formula & space group & theory & formation energy [eV/atom] & measured \\
\hline
NiHfB2O6 & No. 34 & r²SCAN+U & -2.7 & - \\
SiBCP & No. 31 & r²SCAN+rVV10 & -0.3 & - \\
MnFe2Sb2(PO4)5(SO4) & P1 & r²SCAN+U & -2.1 & - \\
In4AgLi3S8 & No. 81 & r2SCAN & -1.0 & - \\
Tc2Y2O7 & No. 227 & r2SCAN & -2.7 & - \\
Ga3CuNd2 & No. 191 & r2SCAN & -0.6 & - \\
InTaRu2 & No. 225 & r²SCANh & -0.6 & - \\
Li6NaRbSi8O20 & No. 12 & r²SCAN+rVV10 & -2.8 & - \\
W4VGe2Si & No. 140 & r2SCAN & -0.1 & - \\
PbF2 (lead fluoride) & No. 225 & r2SCAN & -2.6 & formation enthalpy -161.6 kcal/mol (β, 298 K) \\
PtHf2ScGeSi & No. 63 & r2SCAN & -1.0 & - \\
In19Se18 & No. 187 & r²SCAN+rVV10 & -0.6 & - \\